Formula & Symmetry & System & Functional & Remark & Result \\
\hline
Ba$_{4}$Br$_{4}$IP & Cm, monoclinic & - & PBEsol & doubtful & hole mass (harmonic mean over directions) 2.452 m_e \\
Al$_{2}$MgSe$_{4}$ & I$\bar{4}$2m, tetragonal & - & LDA & - & shear modulus (Hill average) 19.23 GPa; Young's modulus (Hill average) 50.10 GPa; elastic constant C11 64.41 GPa; elastic constant C12 49.87 GPa; elastic constant C13 27.90 GPa \\
AgCu & P4/nmm, tetragonal & - & LDA & - & density of states within about 0.2 eV of the Fermi level 0.265 states/eV per atom \\
PtS$_{6}$Zr$_{2}$ & P$\bar{3}$m1, trigonal & +2% uniaxial strain along [1-100] & r2SCAN+D3(BJ) & - & calculated band gap 0.78 eV \\